Calculated properties

* cesium scandium molybdate [P-3m1, #164], O(i) defect: r2SCAN with HSE06 band edges PL band maximum ħω_max for radiative capture of a VBM hole in charge state -1 0.93 eV, luminescence band width at 300 K for capture of a hole by the defect with charge -1 0.90 eV
* rhombohedral BTO, H(i) defect: DD-RSH-CAM (remark: further charges may be stable) PL band maximum ħω_max for radiative capture of a VBM hole in charge state 0 2.91 eV